W<sub>6</sub>Nb [Fmmm], uniaxial [001] strain of +1% by PBE → V/N 16 Å^3/atom